DFT results

Within GFN1-xTB (tight binding), Al$_3$AsP$_2$ (P3m1) is found to have a shear modulus (VRH average) of 34.53 GPa, a Hill-averaged Young's modulus of 88.83 GPa, an elastic stiffness constant C$_{11}$ of 123.6 GPa, an elastic stiffness constant C$_{12}$ of 46.44 GPa, an elastic stiffness constant C$_{13}$ of 38.01 GPa and an elastic stiffness constant C$_{33}$ of 131.4 GPa.
GaS (R-3m) was studied in r²SCAN+D3(BJ)-ATM, where its shear modulus (VRH average) equals 21.69 GPa, its Hill-averaged Young's modulus equals 53.72 GPa, its elastic stiffness constant C$_{11}$ equals 118.4 GPa, its elastic stiffness constant C$_{12}$ equals 32.58 GPa and its elastic stiffness constant C$_{13}$ equals 9.39 GPa.
Within MACE-MPA-0 (machine-learned potential), Zn6Te5Se (P31m) is found to have a shear modulus (VRH average) of 21.38 GPa, a Hill-averaged Young's modulus of 55.76 GPa, an elastic stiffness constant C$_{11}$ of 77.50 GPa, an elastic stiffness constant C$_{12}$ of 36.97 GPa, an elastic stiffness constant C$_{13}$ of 26.23 GPa and an elastic stiffness constant C$_{33}$ of 92.71 GPa.
Within SevenNet-0 (machine-learned potential), AlBiGaP (Pmm2) (remark: doubtful: it relaxed to a cell whose proportions differ from the given one's by over 8%) is found to have a shear modulus (VRH average) of 12.85 GPa, a Hill-averaged Young's modulus of 35.25 GPa, a Voigt-Reuss-Hill Poisson ratio ν$_{VRH}$ of 0.371, a longitudinal sound speed in the polycrystalline material of 3.459 km s⁻¹, a v$_t$ (polycrystal) of 1.564 km s⁻¹ and a θ$_D$ from elastic constants of 175.9 K.